Calculated properties

MoRu$_2$Si [P4/mmm] by DFT (PBEsol) => density of states within about 0.4 eV of the Fermi level 0.611 states/eV per atom
Cs$_3$RbPd$_2$Te$_4$ [C2] by rev-vdW-DF2 => volume 38.3 Å³/atom
LaTeBr [P4/nmm] by r2SCAN meta-GGA (remark: without LO-TO splitting) => highest zone-center phonon frequency 170 cm-1
Ca$_2$AlTaO$_6$ [Fm$\bar{3}$m] by AM05 => lowest optical phonon at the zone centre (negative if imaginary) -192.7 cm⁻¹